Computed values

According to r2SCAN+SOC, the (010) surface of V5Ru6Zn (Cmmm) (6.3 Å film) has a density of states within about 0.2 eV of the Fermi energy of 1.105 states/eV per atom.

According to DFT (PBEsol), the ScIrGa (10-10) surface (No. 189) (12.1 Å film) has a density of states within about 0.2 eV of the Fermi energy of 0.705 states/eV per atom.

According to HSE06 hybrid DFT, the Cu7Al (11-20) surface (No. 166) (5.2 Å film) has a density of states within about 0.2 eV of the Fermi energy of 0.264 states/eV per atom.

At the HSE06 hybrid DFT level, CaScSe2 (No. 166) shows a density of states within about 0.2 eV of the Fermi energy of 0.387 states/eV per atom and an average vF of 5.775 10⁵ m/s.

At the r2SCAN meta-GGA level, the Pt5In (100) surface (No. 12) (9.2 Å film) shows a density of states within about 0.2 eV of the Fermi energy of 1.069 states/eV per atom.

According to DFT (PBEsol), PdPtGe (No. 119) has a density of states within about 0.2 eV of the Fermi energy of 0.276 states/eV per atom, an average vF of 9.803 10⁵ m/s, a G_VRH of 44.82 GPa, a Young's modulus (Voigt–Reuss–Hill average) of 124.3 GPa, a second-order elastic constant C11 of 226.3 GPa and a second-order elastic constant C12 of 178.1 GPa.

At the HSE06 hybrid DFT level, a (001) film of TiTa2W8 (about 14 Å thick (on the ordered crystal's own axes)) shows a density of states within about 0.2 eV of the Fermi energy of 0.534 states/eV per atom.

At the TM level, the Sr3ZnIn (001) surface (No. 63) (8.5 Å film) shows a density of states within about 0.2 eV of the Fermi energy of 0.845 states/eV per atom.

According to r2SCAN meta-GGA, the Co2AuCu3Sn6 (11-20) surface (No. 149) (10.6 Å film) has a density of states within about 0.2 eV of the Fermi energy of 0.629 states/eV per atom.

At the SG4 level, RuIrCu (P4/nmm) shows a density of states within about 0.2 eV of the Fermi energy of 0.731 states/eV per atom.

According to HISS+SOC, IrPdGe2 (No. 31) has a density of states within about 0.2 eV of the Fermi energy of 0.117 states/eV per atom.

According to rVV10, a (100) surface slab of SrRhZn (about 9 Å thick (on the ordered crystal's own axes)) (remark: doubtful) has a density of states within about 0.2 eV of the Fermi energy of 0.429 states/eV per atom.